Computed values

solid Ga(py)I3, molecular crystal, space group P-1, 2 formula units per primitive cell | rev-vdW-DF2 | mean Ga-I bond length 2.553 Å | mean Ga-N bond length 2.030 Å | shortest intermolecular I-C contact 3.58 Å | shortest intermolecular I-H contact 3.05 Å | shortest intermolecular I-I contact 4.01 Å